formula & case & method & Hirshfeld charge of the In atom (in the top atomic layer) [e] & Hirshfeld charge of the In atom (in the second atomic layer) [e] & Hirshfeld charge of the In atom (in the third atomic layer (between the dimer rows)) [e] & Hirshfeld charge of the In atom (in the third atomic layer (under a dimer row)) [e] & Hirshfeld charge of the In atom (in the fourth atomic layer (between the dimer rows)) [e] & Hirshfeld charge of the In atom (in the fourth atomic layer (under a dimer row)) [e] \\
\hline
biaxially strained H-passivated Si(001)-2×1 (ε = −3.0%) & neutral In atom on Si's site, slab area 2.22 nm² per cell & r²SCAN+rVV10 & 0.19 & 0.10 & 0.11 & 0.10 & 0.10 & 0.09 \\